Pb$_2$AcFeO$_6$ in R3, rhombohedral was studied in r2SCAN+U, where its electron DOS effective mass equals 0.93 m_e, its effective density of states for electrons at T = 300 K equals 2.2e+19 per cm³, its energy of the next same-spin conduction band above the lowest conduction band equals 0.47 eV, its hole effective mass m$_p$* equals 2.2 m_e, its valence band DOS mass equals 2.7 m_e and its effective density of states in the valence band at 300 K equals 1.1e+20 per cm³.
AgGaTeS in Cc, monoclinic was studied in r2SCAN+rVV10, where its electron DOS effective mass equals 0.13 m_e, its effective density of states for electrons at T = 300 K equals 1.2e+18 per cm³, its CB1–CB2 separation equals 1.21 eV, its hole effective mass m$_p$* equals 0.42 m_e, its valence band DOS mass equals 0.50 m_e and its effective density of states in the valence band at 300 K equals 8.8e+18 per cm³.
KOsBr$_6$ in C2/c, monoclinic was studied in r2SCAN+rVV10, where its electron DOS effective mass equals 3.2 m_e, its effective density of states for electrons at T = 300 K equals 1.4e+20 per cm³, its energy of the next same-spin conduction band above the lowest conduction band equals 0.00 eV, its hole effective mass m$_p$* equals 6.2 m_e, its valence band DOS mass equals 9.5 m_e and its effective density of states in the valence band at 300 K equals 7.4e+20 per cm³.
Within r2SCAN+rVV10, C15H7NO3S in P-1 is found to have an electron DOS effective mass of 6.8 m_e, an effective density of states for electrons at T = 300 K of 4.4e+20 per cm³, a CB1–CB2 separation of 0.03 eV, a hole effective mass m$_p$* of 8.4 m_e, a valence band DOS mass of 7.8 m_e and an effective density of states in the valence band at 300 K of 5.5e+20 per cm³.